First-principles data

formula, symmetry, case, functional, remark, isotropic hyperfine parameter A_iso of ¹⁴N [MHz], ¹⁴N anisotropic hyperfine constant b (A∥ = a + 2b) [MHz]
wurtzite AlN, P63mc, "Pt on Al's site, charge -1, spin 1, about Cs symmetry, nucleus: N with 3 Al at 1.82 to 1.85 Å and 1 Pt at 2.17 Å, 2.17 Å from the atom with the most spin, mean of 2 alike", r2SCAN on HSE06 geometries, in a test radical the isotropic part was over 25% off the all-electron value, 11.3, 4.07